Simulation summary

RPBE run on Ni (Fm-3m), Os on Ni's site at the 1/2⟨110⟩ edge dislocation, Burgers vector 1/2⟨110⟩, line along ⟨112⟩, glide plane (111), one defect per 8.7 Å of line finished: distance between Os and its closest neighboring atom in the bulk = 2.53 angstrom, Löwdin partial charge of Os in bulk material = -0.16 e, Hirshfeld magnetic moment of Os in the bulk = 0.44 μB